Computed values

CaYIr, (110)-oriented slab, about 7 Å thick
functional: N12-SX
ionization energy: 2.84 eV

ordered Sn₀.₅Ge₀.₂₅Si₀.₂₅(001) slab [P2₁/m], 14.0 Å film, hydrogen-capped
functional: PBEsol+D3(BJ)
ionization energy: 4.29 eV

BeCdSe₂(100) slab [Pna2₁], 10.1 Å film
functional: r2SCAN
ionization energy: 6.13 eV

Mg₃Bi₂ (trimagnesium dibismuthide), (0001)-oriented slab, about 14 Å thick, with As for the outermost Bi
functional: r2SCAN
ionization energy: 5.58 eV